{"compound": "monoclinic ZrO2", "space_group": "P21/c", "system": "Ti on Zr's site, net spin 1 μB at charge -1 and 2 μB at charge -2", "method": "r2SCAN", "remark": "one charge would lose its carrier to a band", "total mass-weighted distortion ΔQ (-1/-2) [amu^½ Å]": 0.99, "maximum ionic displacement between the -1 and -2 charge states [angstrom]": 0.08}
{"compound": "alpha-GaN", "system": "complex of a Ca atom occupying a Ga lattice site and a Ga vacancy defect, total magnetic moment 0 μB for q = 0 and 1 μB for q = -1", "method": "DD-r²SCAN", "total mass-weighted distortion ΔQ (0/-1) [amu^½ Å]": 2.19, "maximum ionic displacement between the 0 and -1 charge states [angstrom]": 0.13}
{"compound": "bixbyite In2O3", "space_group": "#206", "system": "complex of a N atom occupying an O lattice site and an In vacancy defect, In site type: 6 × O at mean 2.19 Å, spin polarization 1 μB at q = +3 and 0 μB at q = +2", "method": "HSE06", "remark": "it has rearranged away from the named sites; one charge is never the lowest (negative U); the same atoms are lower as another defect", "total mass-weighted distortion ΔQ (+3/+2) [amu^½ Å]": 2.95, "maximum ionic displacement between the +3 and +2 charge states [angstrom]": 0.17}
{"compound": "rutile (TiO2)", "system": "O vacancy defect, total magnetic moment 0 μB for q = +2 and 1 μB for q = +1", "method": "HSE06", "remark": "depends on the cell's size", "total mass-weighted distortion ΔQ (+2/+1) [amu^½ Å]": 1.84, "maximum ionic displacement between the +2 and +1 charge states [angstrom]": 0.13}
{"compound": "corundum (Al2O3)", "system": "complex of a C atom occupying an O lattice site and an O vacancy defect, total magnetic moment 0 μB for q = 0 and 1 μB for q = -1", "method": "DD-r²SCAN", "total mass-weighted distortion ΔQ (0/-1) [amu^½ Å]": 2.02, "maximum ionic displacement between the 0 and -1 charge states [angstrom]": 0.21}
{"compound": "beta-Ga2O3", "space_group": "#12", "system": "Sb atom occupying a Ga lattice site, Ga site type: 6 × O at mean 2.00 Å, spin polarization 1 μB at q = +1 and 0 μB at q = 0", "method": "r2SCAN", "remark": "one charge is never the lowest (negative U)", "total mass-weighted distortion ΔQ (+1/0) [amu^½ Å]": 2.06, "maximum ionic displacement between the +1 and 0 charge states [angstrom]": 0.15}
{"compound": "H interstitial at Si3N4/polar GaN interfaces", "system": "depth 2.3 Å in GaN from interface 1 between Ga-face (0001) GaN and Si3N4, coordinated by 1 N at q = +1, by 2 Ga at q = -1", "method": "HSE06", "remark": "one site in one model; this method missed its lab check; includes rebonding", "mass-weighted distortion ΔQ (+1/-1) [amu^½ Å]": 8.5}
{"compound": "an O vacancy near the interface of monoclinic ZrO2(001) on amorphous SiO2", "system": "3.5 Å into the amorphous SiO2 from interface 2, at a site bonded to 2 Si", "method": "HSE06", "remark": "one site in one model; a nearby site is lower; a lower state of another sort isn't counted; includes a wider rearrangement of the stack; this method missed its lab check; includes rebonding", "mass-weighted distortion ΔQ (+2/0) [amu^½ Å]": 19.3}
{"compound": "rutile SnO2", "space_group": "P42/mnm", "system": "Ca on Sn's site, net spin 2 μB at charge +2 and 3 μB at charge +1, in a metastable form at charge +2", "method": "HSE06", "remark": "may be a broken-symmetry spin state; the spin is unsure; one charge would lose its carrier to a band", "total mass-weighted distortion ΔQ (+2/+1) [amu^½ Å]": 3.06, "maximum ionic displacement between the +2 and +1 charge states [angstrom]": 0.15}
{"compound": "an O vacancy near the interface of HfO2 on GaAs(110)", "system": "0.8 Å into the amorphous HfO2 from interface 1, the upper (110) face of GaAs against HfO2, at a site bonded to 1 Ga + 2 Hf", "method": "HSE06", "remark": "one site in one model; the glass itself may hold the carrier; not converged with the cell's size; this method missed its lab check; includes rebonding", "mass-weighted distortion ΔQ (0/-2) [amu^½ Å]": 29.0}
{"compound": "rhombohedral LaAlO3", "space_group": "R-3c", "system": "Co on Al's site, net spin 2 μB at charge 0 and 3 μB at charge -1, in a metastable form at charge 0", "method": "HSE06", "remark": "a lower electronic state was found", "total mass-weighted distortion ΔQ (0/-1) [amu^½ Å]": 1.73, "maximum ionic displacement between the 0 and -1 charge states [angstrom]": 0.13}
{"compound": "cubic Y2O3", "system": "Mn atom occupying an Y lattice site, Y site type: 6 × O at mean 2.28 Å, spin polarization 4 μB at q = +2 and 3 μB at q = +1", "method": "DD-r²SCAN", "remark": "the same atoms are lower as another defect", "total mass-weighted distortion ΔQ (+2/+1) [amu^½ Å]": 2.88, "maximum ionic displacement between the +2 and +1 charge states [angstrom]": 0.20}